Relaxed structures from a DFT study of interstitial O near the interface of amorphous HfO2 on amorphous InGaZn4O7

They can include metastable forms and reference structures, such as a clean host or a free molecule. Learned potentials proposed many of the starting structures, and made any amorphous part.

A periodic cell (Ga11Hf40In11O158Zn44, charge +2), relaxed in HSE06:
264
Lattice="11 0 0 0 11 0 0 0 26.5684" pbc="T T T"
O 4.399 8.637 0.144
O 0 7.128 0.562
O 2.933 6.487 0.695
In 1.469 2.372 0.906
O 6.801 8.95 0.892
O 9.72 9.457 0.851
Zn 7.388 7.078 1.105
Zn 0.203 10.69 1.102
O 6.2 5.539 1.322
O 1.218 4.39 1.418
Zn 5.91 1.805 1.465
O 1.927 9.955 1.526
O 5.2 10.981 1.496
Zn 2.919 8.367 1.552
In 8.014 10.484 1.59
Zn 4.479 6.001 2.026
O 10.888 1.462 2.103
Zn 3.376 0.051 2.219
Zn 10.182 7.891 2.209
O 7.843 1.414 2.278
O 2.671 1.847 2.506
Zn 5.595 9.103 2.537
O 5.42 3.25 2.601
O 8.938 4.08 2.725
Zn 6.966 4.353 2.714
Ga 9.328 2.315 2.82
O 8.45 7.21 2.773
O 4.284 7.774 2.9
Zn 1.462 5.114 3.187
O 3.443 5.397 3.594
O 0.142 6.48 3.645
O 7.088 9.937 3.568
Zn 1.018 1.808 3.769
In 3.768 3.208 3.766
O 10.296 9.148 3.913
O 4.038 10.535 4.03
In 9.063 5.69 4.143
Zn 5.823 0.211 4.415
O 1.741 3.516 4.423
O 9.983 1.849 4.548
Zn 8.262 8.703 4.505
O 7.115 4.866 4.632
O 2.218 8.33 4.567
Ga 3.613 6.988 4.662
Ga 0.435 7.921 4.771
Zn 10.19 10.913 4.753
O 5.05 2.058 5.039
O 1.313 0.275 5.115
Ga 2.772 9.998 5.183
Zn 6.405 3.347 5.507
O 8.315 7.176 5.673
O 5.077 7.362 5.708
Zn 1.078 4.675 5.914
O 10.08 4.951 5.869
Zn 9.6 3.055 6.128
Zn 6.552 6.127 6.1
O 8.912 10.356 6.102
O 2.437 6.079 6.236
O 6.044 10.834 6.388
O 0.123 7.907 6.572
Ga 1.215 1.333 6.667
O 7.801 2.399 6.741
Zn 4.708 1.299 6.78
Zn 5.388 8.962 6.754
Ga 7.725 0.486 6.944
O 0.513 2.988 6.927
O 5.378 4.488 6.891
O 3.321 9.468 6.893
In 9.489 6.555 7.334
O 2.884 1.1 7.401
Zn 10.236 9.544 7.377
Zn 3.737 5.289 7.504
Zn 2.019 7.661 7.556
O 0.099 0.306 7.705
O 7.647 5.519 7.983
In 6.598 3.655 8.43
O 6.369 8.332 8.362
O 5.262 2.016 8.512
Ga 2.69 10.449 8.476
Zn 0.663 3.882 8.73
O 10.698 5.563 8.742
O 9.419 8.374 8.747
O 7.728 0.251 8.75
O 1.459 9.101 8.826
O 2.632 4.146 8.895
O 3.497 6.894 8.851
Zn 3.341 2.351 9.213
Ga 0.261 0.914 9.445
Zn 4.655 8.348 9.456
Zn 5.766 0.521 9.61
In 6.76 6.453 9.607
O 4.211 10.242 9.602
O 2.063 0.771 9.823
O 10.713 2.586 9.82
In 7.733 9.337 9.791
O 5.361 4.904 10.025
In 10.952 8.935 10.293
Zn 8.271 1.359 10.422
O 7.379 3.127 10.404
In 3.312 5.508 10.447
O 10.137 10.863 10.385
Ga 10.29 5.923 10.469
O 8.441 6.12 10.88
O 6.073 7.981 10.852
O 4.079 2.09 11.048
O 0.536 7.126 11.073
O 6.928 10.974 11.086
Zn 5.577 3.351 11.352
O 8.941 8.861 11.485
In 3.337 10.988 11.526
Zn 8.435 4.272 11.635
O 10.431 4.562 11.725
Zn 10.783 2.634 11.772
O 1.608 9.818 11.94
O 2.306 4.605 12.074
O 3.711 6.905 12.075
Zn 2.062 7.966 12.166
Zn 9.421 10.621 12.225
O 9.094 1.608 12.279
Zn 2.76 2.682 12.409
Zn 8.291 7.387 12.539
Ga 5.171 7.952 12.538
O 4.706 9.735 12.584
Zn 6.369 10.779 12.924
O 1.031 1.854 12.995
Zn 0.575 5.456 13.072
O 5.153 4.01 13.159
O 6.523 7.038 13.425
O 3.727 0.949 13.456
O 8.189 4.115 13.569
Zn 3.509 5.14 13.584
Zn 1.043 10.883 13.687
O 6.549 1.611 13.768
Ga 8.268 2.281 13.83
O 1.378 7.144 13.777
O 9.53 6.684 13.895
O 10.195 9.996 13.877
Zn 6.491 5.09 13.974
Zn 10.735 8.144 14.308
O 7.143 9.597 14.291
O 2.973 3.219 14.432
Zn 4.064 10.268 14.601
Hf 4.819 2.232 14.659
O 10.941 4.295 14.659
O 4.491 8.23 14.756
O 2.166 9.755 14.911
Hf 1.146 2.714 14.99
O 9.279 1.542 15.173
Hf 9.282 5.282 15.347
O 3.113 5.784 15.397
Hf 2.553 7.737 15.418
Hf 8.721 10.346 15.356
Hf 6.48 7.857 15.511
O 0.953 0.893 15.626
O 7.259 5.915 15.617
O 4.769 0.702 16.019
O 5.14 3.787 16.013
O 8.448 8.372 16.112
O 0.615 7.978 16.158
O 8.201 3.8 16.254
O 7.53 0.469 16.558
O 10.218 10.037 16.624
O 1.837 3.329 16.835
Hf 1.279 10.294 16.861
Hf 3.408 4.627 17.032
O 5.357 6.551 17.023
O 5.851 9.091 17.017
Hf 8.737 2.079 17.185
O 9.802 6.051 17.16
O 2.863 8.766 17.21
Hf 6.578 4.724 17.35
Hf 10.046 8.076 17.429
Hf 5.836 0.048 17.646
O 1.912 0.698 18.103
O 10.248 3.514 18.052
Hf 4.436 7.924 18.183
O 10.116 1.051 18.322
O 7.232 2.839 18.301
O 2.947 6.178 18.263
Hf 0.898 2.309 18.526
O 4.86 4.229 18.475
O 0.268 9.415 18.66
O 7.657 5.826 18.772
O 8.726 8.667 18.928
O 7.471 0.238 19.018
O 4.721 9.871 18.975
O 5.095 1.479 19.228
Hf 9.534 5.08 19.164
O 2.289 3.75 19.284
O 0.35 6.885 19.405
Hf 9.356 10.605 19.56
O 5.617 7.399 19.815
Hf 1.897 5.679 20.02
Hf 4.16 3.214 20.065
Hf 7.176 1.951 20.233
Hf 7.642 7.612 20.227
Hf 1.054 8.732 20.342
O 8.606 3.615 20.366
O 2.814 7.596 20.506
O 0.578 1.975 20.55
O 2.394 10.277 20.554
Hf 4.356 10.959 20.558
O 10.926 4.649 20.723
O 8.936 1.104 20.865
O 9.033 6.403 20.87
O 5.89 3.364 21.117
O 3.615 5.051 21.123
O 10.871 10.328 21.076
O 3.3 1.635 21.176
O 8.338 9.497 21.322
O 6.167 0.505 21.443
Hf 9.94 2.724 21.575
Hf 4.665 7.407 21.625
Hf 1.561 0.663 21.787
O 4.746 9.437 21.902
O 6.709 7.902 22.121
O 10.922 8.01 22.103
Hf 10.315 5.886 22.338
O 1.432 6.026 22.262
Hf 6.677 9.976 22.626
O 5.585 5.849 22.685
O 7.955 2.594 22.775
Hf 6.518 4.074 22.91
Hf 9.861 9.853 22.854
O 10.842 1.201 22.994
O 1.882 3.461 23.016
O 1.699 9.752 23.017
Hf 3.148 4.896 23.116
O 10.35 3.954 23.225
O 8.186 5.551 23.269
O 3.512 7.245 23.346
Hf 1.48 7.746 23.504
O 8.288 10.949 23.573
O 4.641 3.523 23.668
O 2.295 1.101 23.784
O 8.76 8.338 23.843
Hf 7.062 7.107 24.104
O 5.771 0.817 24.273
Hf 0.732 2.525 24.32
O 10.939 6.673 24.497
O 6.067 8.958 24.459
Hf 7.621 1.51 24.647
Zn 8.951 4.429 24.668
O 10.834 9.572 24.688
Hf 4.042 1.97 24.894
O 2.443 5.686 24.898
O 7.188 3.596 24.979
Hf 1.869 10.447 24.996
O 5.571 6.168 25.271
O 2.167 8.432 25.296
O 9.713 2.254 25.361
Hf 3.873 7.193 25.503
O 3.713 0.049 25.67
O 2.297 2.97 25.661
Hf 9.837 8.069 25.652
O 10.566 4.251 25.822
O 8.211 6.883 25.868
O 0.848 0.81 26.073
Hf 5.582 10.182 26.1
O 7.342 0.375 26.303
Zn 5.919 4.435 26.279
O 5.077 2.654 26.413
O 10.137 3.033 26.462
Hf 1.157 5.676 26.487

A periodic cell (Ga11Hf40In11O158Zn44, charge +1, net moment 1 μB), relaxed in HSE06:
264
Lattice="11 0 0 0 11 0 0 0 26.5684" pbc="T T T"
O 4.352 8.609 0.219
O 10.956 7.091 0.537
O 2.936 6.471 0.679
In 1.445 2.458 0.875
O 6.773 8.852 0.899
O 9.722 9.455 0.85
Zn 7.393 7.008 1.087
Zn 0.173 10.746 1.061
O 6.179 5.494 1.301
Zn 5.95 1.728 1.411
O 1.271 4.428 1.466
Zn 2.831 8.329 1.534
O 1.864 9.944 1.518
O 5.175 10.931 1.516
In 7.97 10.407 1.565
O 10.87 1.51 2.049
Zn 4.434 5.983 1.975
Zn 3.335 0.031 2.19
Zn 10.192 7.864 2.19
O 7.821 1.339 2.269
O 2.626 1.826 2.479
O 5.34 3.199 2.455
Zn 5.546 9.05 2.495
O 8.868 4.041 2.693
Zn 6.888 4.294 2.699
Ga 9.294 2.285 2.768
O 8.454 7.175 2.764
O 4.226 7.746 2.908
Zn 1.484 5.12 3.218
O 3.468 5.361 3.61
O 7.046 9.876 3.557
Zn 0.99 1.799 3.739
In 3.751 3.167 3.72
O 0.124 6.455 3.657
O 10.26 9.119 3.914
O 3.984 10.544 4.03
In 9.038 5.637 4.118
Zn 5.793 0.161 4.387
O 1.736 3.485 4.436
Zn 8.228 8.618 4.428
O 9.953 1.827 4.508
O 7.068 4.838 4.601
Ga 3.608 6.98 4.639
O 2.185 8.309 4.585
Zn 10.147 10.89 4.738
Ga 0.401 7.9 4.778
O 5.051 2.049 5.001
O 1.271 0.259 5.107
Ga 2.732 9.984 5.18
Zn 6.39 3.331 5.523
O 8.284 7.135 5.658
O 5.05 7.349 5.717
Zn 1.056 4.646 5.911
O 10.049 4.919 5.855
Zn 9.58 3.02 6.104
Zn 6.525 6.108 6.082
O 8.899 10.368 6.119
O 2.4 6.059 6.248
O 6.016 10.825 6.376
O 0.086 7.892 6.58
Ga 1.193 1.315 6.656
Zn 4.683 1.295 6.748
O 7.781 2.388 6.741
Zn 5.362 8.953 6.757
Ga 7.693 0.476 6.945
O 0.478 2.963 6.929
O 5.363 4.481 6.895
O 3.291 9.458 6.893
In 9.463 6.533 7.323
O 2.866 1.093 7.388
Zn 10.198 9.534 7.377
Zn 3.714 5.279 7.498
Zn 1.998 7.646 7.554
O 0.106 0.277 7.717
O 7.631 5.506 7.992
In 6.575 3.648 8.441
O 6.346 8.327 8.366
O 5.241 2.006 8.493
Ga 2.667 10.439 8.474
Zn 0.644 3.871 8.726
O 10.676 5.553 8.74
O 7.698 0.243 8.754
O 9.393 8.365 8.755
O 1.453 9.077 8.841
O 2.613 4.135 8.896
O 3.486 6.881 8.852
Zn 3.327 2.341 9.206
Ga 0.248 0.907 9.45
Zn 4.633 8.34 9.467
Zn 5.744 0.515 9.603
In 6.744 6.45 9.611
O 4.192 10.235 9.601
O 2.052 0.764 9.821
O 10.696 2.577 9.821
In 7.707 9.331 9.803
O 5.348 4.896 10.029
In 10.93 8.927 10.293
Zn 8.248 1.349 10.439
O 7.361 3.119 10.412
O 10.121 10.859 10.392
In 3.298 5.502 10.452
Ga 10.27 5.915 10.468
O 8.423 6.115 10.886
O 6.058 7.977 10.859
O 4.065 2.088 11.044
O 0.509 7.12 11.084
O 6.902 10.974 11.091
Zn 5.561 3.348 11.367
O 8.925 8.859 11.493
In 3.328 10.984 11.531
Zn 8.414 4.268 11.647
O 10.412 4.556 11.726
Zn 10.759 2.628 11.776
O 1.596 9.817 11.942
O 2.292 4.606 12.076
O 3.697 6.914 12.069
Zn 2.045 7.964 12.177
Zn 9.411 10.616 12.238
O 9.073 1.601 12.296
Zn 2.742 2.679 12.406
Zn 8.286 7.384 12.555
Ga 5.158 7.951 12.556
O 4.701 9.736 12.587
Zn 6.358 10.788 12.939
O 1.014 1.848 12.986
Zn 0.533 5.471 13.084
O 5.136 4.018 13.167
O 6.518 7.041 13.434
O 3.718 0.947 13.458
O 8.169 4.112 13.575
Zn 3.478 5.13 13.604
Zn 1.036 10.876 13.695
O 6.534 1.621 13.781
O 1.372 7.145 13.792
Ga 8.26 2.282 13.861
O 9.534 6.675 13.902
O 10.188 9.99 13.886
Zn 6.476 5.093 13.99
Zn 10.728 8.141 14.344
O 7.149 9.604 14.294
O 2.947 3.213 14.42
Zn 4.054 10.271 14.611
Hf 4.8 2.243 14.672
O 10.917 4.292 14.659
O 4.488 8.23 14.754
O 2.159 9.745 14.913
Hf 1.121 2.709 14.985
O 9.286 1.547 15.194
Hf 9.268 5.281 15.373
O 3.097 5.78 15.416
Hf 2.552 7.736 15.44
Hf 8.722 10.351 15.373
Hf 6.479 7.865 15.531
O 0.961 0.882 15.611
O 7.254 5.917 15.625
O 4.754 0.711 16.029
O 5.107 3.79 16.022
O 8.451 8.374 16.125
O 0.617 7.971 16.184
O 8.186 3.787 16.258
O 7.513 0.485 16.547
O 10.226 10.032 16.628
O 1.803 3.338 16.821
Hf 1.284 10.308 16.878
O 5.36 6.586 17.024
O 5.852 9.117 17.019
Hf 3.377 4.637 17.073
Hf 8.709 2.079 17.234
O 9.798 6.059 17.171
O 2.87 8.795 17.214
Hf 6.572 4.735 17.371
Hf 10.054 8.082 17.464
Hf 5.834 0.078 17.66
O 1.916 0.73 18.094
O 10.222 3.522 18.085
Hf 4.439 7.942 18.197
O 10.137 1.06 18.315
O 2.951 6.22 18.27
O 7.246 2.896 18.356
Hf 0.894 2.337 18.528
O 4.854 4.258 18.475
O 0.26 9.453 18.685
O 7.64 5.828 18.761
O 8.714 8.711 18.931
O 7.503 0.319 19.003
O 4.724 9.894 18.976
O 5.084 1.503 19.22
O 2.298 3.801 19.243
Hf 9.495 5.09 19.188
O 0.352 6.934 19.401
Hf 9.368 10.632 19.576
O 5.632 7.448 19.83
Hf 1.882 5.711 20.05
Hf 4.166 3.243 20.074
Hf 7.182 1.984 20.315
Hf 7.645 7.705 20.284
O 8.599 3.668 20.449
Hf 1.042 8.767 20.375
O 2.808 7.63 20.52
O 2.377 10.317 20.541
Hf 4.337 10.988 20.549
O 0.604 2.019 20.552
O 10.932 4.683 20.718
O 8.969 1.135 20.872
O 9.024 6.45 20.855
O 5.883 3.432 21.094
O 3.609 5.069 21.125
O 10.862 10.367 21.112
O 3.302 1.671 21.178
O 8.331 9.535 21.329
O 6.154 0.504 21.413
Hf 9.981 2.737 21.598
Hf 4.665 7.461 21.639
Hf 1.563 0.692 21.812
O 4.692 9.48 21.917
O 10.902 8.036 22.109
O 6.692 7.976 22.156
Hf 10.294 5.913 22.342
O 1.434 6.041 22.261
O 7.807 2.511 22.713
O 5.611 5.896 22.681
Hf 6.59 10.059 22.726
Hf 6.63 4.127 22.887
Hf 9.783 9.916 22.88
O 10.89 1.281 23.002
O 1.706 9.764 23.01
O 1.955 3.496 23.091
Hf 3.234 4.928 23.137
O 10.325 3.965 23.221
O 8.265 5.599 23.269
O 3.51 7.243 23.336
Hf 1.477 7.758 23.495
O 8.229 10.989 23.603
O 4.743 3.531 23.667
O 2.364 1.088 23.763
O 8.7 8.399 23.895
Hf 7.049 7.093 24.1
O 5.71 0.585 24.157
Hf 0.763 2.629 24.4
O 10.913 6.72 24.462
O 5.927 8.844 24.498
O 10.817 9.611 24.694
Hf 7.458 1.563 24.754
Hf 4.072 1.918 24.802
O 7.374 3.739 24.91
Zn 9.19 4.553 24.859
O 2.462 5.71 24.892
Hf 1.844 10.479 24.977
O 9.561 1.944 25.089
O 5.558 6.135 25.272
O 2.178 8.466 25.278
Hf 3.879 7.203 25.503
Hf 9.824 8.088 25.648
O 3.674 0.054 25.715
O 2.531 2.904 25.71
O 10.987 4.086 25.705
O 8.25 6.798 25.855
O 0.819 0.912 26.03
O 5.531 2.432 26.142
Hf 5.511 10.121 26.093
Zn 6.037 4.41 26.219
O 7.27 0.18 26.257
O 9.041 2.151 26.27
Hf 1.111 5.621 26.433

A periodic cell (Ga11Hf40In11O158Zn44), relaxed in HSE06:
264
Lattice="11 0 0 0 11 0 0 0 26.5684" pbc="T T T"
O 7.221 1.607 0.148
O 4.297 8.648 0.06
O 10.96 7.077 0.527
O 2.933 6.459 0.594
In 1.668 2.49 0.807
O 9.738 9.428 0.892
O 6.675 8.896 0.955
Zn 7.32 7.043 1.106
Zn 0.127 10.813 1.055
Zn 5.532 1.879 1.257
O 6.149 5.488 1.349
O 1.328 4.438 1.408
Zn 2.77 8.331 1.402
O 1.83 9.958 1.508
O 5.204 10.986 1.48
In 7.987 10.267 1.747
Zn 4.396 6.03 1.931
O 0.088 1.615 2.011
Zn 3.328 -0.001 2.154
Zn 10.2 7.848 2.183
O 2.817 1.869 2.427
Zn 5.429 9.095 2.595
O 5.605 3.028 2.735
O 8.947 4.003 2.672
Zn 6.987 4.312 2.672
Ga 9.555 2.323 2.834
O 8.449 7.142 2.764
O 4.114 7.76 2.836
O 8.552 0.802 2.931
Zn 1.513 5.113 3.171
O 3.517 5.364 3.583
O 0.161 6.48 3.643
Zn 1.159 1.76 3.74
O 6.943 9.771 3.656
In 3.846 3.207 3.762
O 10.197 9.128 3.912
O 4.078 10.451 3.951
In 9.105 5.62 4.124
Zn 9.676 0.023 4.442
Zn 5.805 0.203 4.444
O 1.826 3.512 4.408
Zn 8.202 8.532 4.419
O 10.232 1.956 4.598
O 7.152 4.819 4.602
Ga 3.596 6.984 4.623
O 2.195 8.331 4.619
Ga 0.396 7.969 4.752
O 1.51 0.328 5.092
O 5.038 2.037 5.104
Ga 2.82 9.994 5.165
Zn 6.434 3.313 5.495
O 5.092 7.373 5.634
O 8.306 7.105 5.678
Zn 1.128 4.642 5.891
O 10.125 4.946 5.866
Zn 6.543 6.101 6.041
O 8.887 10.446 6.102
Zn 9.667 3.044 6.151
O 2.465 6.074 6.228
O 6.028 10.84 6.422
Ga 1.228 1.317 6.621
O 0.11 7.921 6.564
Zn 5.401 8.944 6.739
Zn 4.693 1.286 6.831
O 7.83 2.419 6.753
O 5.419 4.515 6.882
O 3.364 9.485 6.892
Ga 7.699 0.514 6.976
O 0.578 2.99 6.958
In 9.513 6.55 7.326
Zn 10.205 9.584 7.281
O 2.883 1.124 7.467
Zn 3.765 5.296 7.503
Zn 2.042 7.674 7.519
O 0.154 0.284 7.704
O 7.7 5.5 8.018
O 6.377 8.324 8.35
In 6.636 3.662 8.429
O 5.29 2.04 8.533
Ga 2.704 10.458 8.485
Zn 0.7 3.89 8.735
O 10.729 5.573 8.739
O 9.418 8.416 8.71
O 7.722 0.266 8.777
O 3.536 6.893 8.829
O 1.518 9.079 8.839
O 2.667 4.161 8.914
Zn 3.343 2.351 9.22
Ga 0.283 0.92 9.434
Zn 4.665 8.358 9.461
In 6.78 6.467 9.598
O 4.228 10.253 9.617
Zn 5.765 0.552 9.66
O 10.729 2.591 9.813
In 7.729 9.349 9.793
O 2.071 0.766 9.864
O 5.394 4.914 10.039
In 10.945 8.944 10.234
O 7.396 3.119 10.416
O 10.152 10.882 10.39
Zn 8.291 1.349 10.452
In 3.349 5.528 10.453
Ga 10.307 5.925 10.464
O 6.108 8.003 10.847
O 8.461 6.124 10.875
O 4.101 2.094 11.052
O 0.528 7.152 11.056
O 6.939 10.984 11.115
Zn 5.593 3.359 11.361
O 8.961 8.873 11.471
In 3.345 10.986 11.546
Zn 8.454 4.273 11.623
O 10.453 4.557 11.71
Zn 10.785 2.621 11.768
O 3.725 6.975 12.006
O 1.613 9.83 11.951
O 2.339 4.623 12.082
Zn 2.052 7.975 12.143
Zn 9.46 10.608 12.249
O 9.109 1.595 12.309
Zn 2.765 2.68 12.396
Zn 8.318 7.398 12.522
Ga 5.189 7.973 12.544
O 4.743 9.758 12.591
O 1.042 1.836 12.973
Zn 6.401 10.797 12.962
Zn 0.585 5.448 13.07
O 5.154 4.021 13.172
O 6.559 7.061 13.407
O 3.741 0.948 13.47
O 8.184 4.103 13.543
Zn 3.485 5.08 13.657
Zn 1.056 10.863 13.693
O 6.551 1.629 13.801
O 1.409 7.125 13.756
Ga 8.279 2.272 13.863
Zn 6.494 5.117 13.942
O 9.556 6.665 13.859
O 10.21 9.971 13.909
Zn 10.751 8.112 14.335
O 7.185 9.617 14.324
O 2.956 3.199 14.4
O 10.932 4.26 14.62
Zn 4.087 10.271 14.607
Hf 4.814 2.246 14.689
O 4.531 8.217 14.723
O 2.193 9.739 14.892
Hf 1.133 2.682 14.978
O 9.3 1.536 15.2
Hf 9.261 5.248 15.295
Hf 2.593 7.725 15.392
Hf 8.773 10.314 15.43
O 3.094 5.764 15.452
Hf 6.529 7.872 15.524
O 0.964 0.858 15.615
O 7.249 5.909 15.587
O 4.782 0.706 16.033
O 5.079 3.785 16.052
O 0.658 7.933 16.141
O 8.487 8.344 16.129
O 8.156 3.77 16.209
O 7.565 0.447 16.613
O 10.273 9.974 16.697
O 1.826 3.306 16.798
Hf 1.324 10.252 16.867
O 5.385 6.585 17.013
O 5.886 9.113 17.034
Hf 3.359 4.647 17.14
O 9.774 6.003 17.064
Hf 8.727 2.102 17.217
O 2.928 8.77 17.155
Hf 6.58 4.739 17.35
Hf 10.151 7.977 17.499
Hf 5.839 0.078 17.683
O 10.231 3.502 18.034
O 1.921 0.679 18.096
Hf 4.479 7.947 18.172
O 10.112 1.028 18.319
O 7.236 2.876 18.328
O 2.961 6.251 18.346
Hf 0.888 2.291 18.489
O 4.874 4.298 18.493
O 0.478 9.257 18.649
O 7.674 5.862 18.729
O 8.793 8.669 18.937
O 4.697 9.907 18.987
O 7.423 0.277 19.084
Hf 9.562 5.115 19.145
O 5.092 1.514 19.232
O 2.292 3.821 19.174
O 0.158 6.664 19.175
Hf 9.29 10.632 19.594
O 5.587 7.417 19.838
Hf 4.157 3.265 20.073
Hf 1.78 5.683 20.058
Hf 7.638 7.646 20.235
Hf 7.173 2.022 20.325
O 8.623 3.641 20.385
O 0.594 2.011 20.486
Hf 1.104 8.904 20.46
Hf 4.371 0.021 20.587
O 10.909 4.657 20.731
O 2.669 7.561 20.685
O 2.409 10.393 20.67
O 8.935 1.155 20.879
O 8.944 6.384 20.913
O 10.823 10.397 21.037
O 5.872 3.47 21.086
O 3.33 1.728 21.166
O 3.461 4.924 21.228
O 8.315 9.53 21.29
O 6.135 0.572 21.52
Hf 10.002 2.773 21.543
Hf 4.66 7.411 21.688
Hf 1.57 0.843 21.883
O 4.764 9.453 21.865
O 10.928 7.966 22.013
O 6.722 7.929 22.125
O 1.342 5.889 22.316
Hf 10.157 5.91 22.452
Hf 6.695 9.974 22.631
O 7.77 2.581 22.723
O 5.634 5.926 22.713
O 1.558 3.062 22.834
Hf 9.914 9.93 22.893
O 10.794 1.126 22.994
Hf 6.433 4.117 22.958
O 1.431 9.732 22.997
Hf 2.762 4.521 23.115
O 10.21 3.962 23.192
O 8.212 5.539 23.424
O 3.536 7.459 23.369
Hf 1.495 7.684 23.428
O 4.512 3.466 23.579
O 8.252 10.93 23.563
O 2.513 0.887 23.734
O 8.809 8.331 23.802
Hf 7.091 7.13 24.125
O 10.908 6.755 24.431
O 5.702 0.75 24.528
Hf 0.345 2.522 24.529
O 6.103 8.99 24.469
Hf 7.688 1.604 24.609
O 2.397 5.714 24.756
O 10.711 9.752 24.811
Hf 3.998 1.895 24.859
O 7.027 3.67 24.942
Zn 9.001 4.252 24.9
Hf 1.788 10.444 24.984
O 9.451 2.175 25.148
O 5.578 6.235 25.306
O 2.045 8.429 25.265
O 2.213 3.018 25.412
Hf 3.835 7.173 25.42
O 10.827 4.214 25.698
Hf 9.852 8.114 25.652
O 3.58 0.082 25.862
O 8.189 7.009 25.917
O 0.803 0.925 26.022
Hf 5.478 10.169 26.107
Zn 5.787 4.475 26.241
O 7.473 0.208 26.426
Hf 1.064 5.608 26.36
O 4.632 2.913 26.46
